First-principles data

## HfVMo14 [Cmmm], neutral Mo vacancy (site 2 of 6), 32-atom cell
HSE06 hybrid DFT results
density of states within about 0.4 eV of the Fermi level: 0.520 states/eV per atom

## RuI3 [No. 148], nanosheet, 5L
rVV10 results
cleavage energy: 0.4 J/m2

## La3Pt2NiZnSn2 [Amm2], (010) surface, 12.9 Å film
r2SCAN meta-GGA results
density of states within about 0.2 eV of the Fermi level: 0.656 states/eV per atom

## (100)-oriented SnPbSe2 surface [No. 129], t_film = 4.4 Å
DFT (PBEsol) results
electron affinity: 3.5 eV